Simulation summary

an antiparallel bilayer of PtSe2 in AbC AcB stacking, sites lettered from the bottom, anions in capitals, in an applied vertical field D/ε0, positive upward, atoms held fixed by rev-vdW-DF2 (remark: not checked against measurements) -> out-of-plane electronic polarizability per area over ε0 (slope of the potential step against the field) 10.16 Å
the reaction CH2CHCCH2* + O* → CH2CHCCH* + OH* on Rh(211) by harmonic transition-state theory on rev-vdW-DF2 (remark: this method missed its lab check on barriers) -> log10 of the forward rate constant in s⁻¹ (200 °C, per site at unit coverages) 4.0, log10 of the forward rate constant in s⁻¹ (300 °C, per site at unit coverages) 5.5, log10 of the forward rate constant in s⁻¹ (400 °C, per site at unit coverages) 6.6, log10 of the backward rate constant in s⁻¹ (300 °C, per site at unit coverages) 0.1
GaN, Ta(Ga), net spin 0 μB at charge +2 and 1 μB at charge +1 by HISS (remark: such barriers missed their lab check, and real ones can be far lower) -> Marcus capture barrier (electron capture at charge +2) 0.00 eV, classical capture barrier from the configuration-coordinate curves (hole capture at charge +1) 2.18 eV, Marcus capture barrier (hole capture at charge +1) 2.17 eV
gaseous W(CO)(NO)⁺, triplet, cation of: carbonyl(nitrosyl)tungsten by PBE0-D3(BJ)//ωB97X-D3(BJ) (remark: the singlet is spin-contaminated, so the true gap is probably about twice this; a ground state's spin is unsure) -> electronic energy of the singlet relative to the triplet 0.29 eV